First-principles data

- Sc4Ir3 in R-3m: SevenNet-0 (machine-learned potential) polycrystalline shear modulus in the Voigt-Reuss-Hill approximation 28.65 GPa, Young's modulus (Voigt–Reuss–Hill average) 79.61 GPa, elastic stiffness c11 160.5 GPa, elastic stiffness c12 105.4 GPa, elastic stiffness c13 100.2 GPa, elastic stiffness c33 148.4 GPa
- Ca2IrBiO6 in R-3: DFT (PBEsol) θD^el 368.7 K
- PdNiGe2 in P21/m, -2.4% uniaxial strain along [001]: DFT (PBEsol) average volume per atom 14.4 Å³/atom
- C4H6Cl10Ge4 in P-1, +1% uniaxial strain along [010], other dimensions held: HISS computed energy band gap 5.97 eV